Q: What does TASK give for Zn-on-Hf substitutional defect near the amorphous HfO2/amorphous In3GaZn2O8 heterointerface (layer: amorphous HfO2, distance from interface 2: 0.9 Å, bonded atoms: 8 O) (remark: one site in one model; a metastable level in HSE06; the glass itself may hold the carrier; includes a wider rearrangement of the stack; involves a charge at which the stack's own anions bond to each other; the same calculation in HSE06 missed its lab check)?
A: The transition level above valence band of amorphous In3GaZn2O8 (+1/0) is 0.11 eV and the transition level above valence band of amorphous In3GaZn2O8 (0/-1) is 0.70 eV.

Q: What does DFT-r2SCAN give for an O vacancy with added N near the interface of amorphous Al2O3 on amorphous In3GaZn2O8 (2.6 Å into the amorphous In3GaZn2O8 from interface 1) (remark: one site in one model; the glass itself may hold the carrier; the defect moves or rebonds away from this site; includes a wider rearrangement of the stack; the same calculation in HSE06 missed its lab check)?
A: The transition level above valence band of amorphous In3GaZn2O8 (+4/-1) is 0.84 eV.